Q: What does HSE06 give for Ni2CoRuSi8 (I4/mmm)?
A: The density of states within about 0.4 eV of the Fermi energy is 0.215 states/eV per atom.

Task: estimate the r²SCAN result for Mg on the Ca site (12-fold site) in Zn2Au2Ca3Sb4 (P-3m1) (1 out of 9).
Answer: density of states within about 0.4 eV of the Fermi energy 0.129 states/eV per atom

Q: What does PBEsol give for Hg on the Al site (next to 8 Al and 4 Ti) in Al6MoTi (P4/mmm) (1 out of 24)?
A: The density of states within about 0.4 eV of the Fermi energy is 0.402 states/eV per atom.

Task: estimate the HSE06 result for Mn on the Ti site in CoTiSi (P-62m) (1 out of 9).
Answer: density of states within about 0.4 eV of the Fermi energy 0.327 states/eV per atom, spin polarization ratio near the Fermi energy 3.74 %, net magnetic moment of the simulation cell (spin only) 13.41 μ_B and highest spin moment of any atom 3.857 μ_B

Task: estimate the PBEsol result for a neutral Rh-on-Ge antisite (site 1 of 2) in Rh2CaBaGe2 (P4mm) (24-atom simulation cell).
Answer: density of states within about 0.4 eV of the Fermi energy 0.527 states/eV per atom

Task: estimate the HSE06 result for a neutral vacant Ca site in Ir2CaSiGe (P4/nmm) (30-atom simulation cell).
Answer: density of states within about 0.4 eV of the Fermi energy 0.309 states/eV per atom

Task: estimate the rev-vdW-DF2 result for V3WTa2C6 (C2/m).
Answer: density of states within about 0.4 eV of the Fermi energy 0.489 states/eV per atom

Task: estimate the vdW-DF-cx result for a neutral vacant Se site (site 1 of 4) in Pt2TaS2Se4 (P3m1) (36-atom simulation cell).
Answer: density of states within about 0.4 eV of the Fermi energy 0.340 states/eV per atom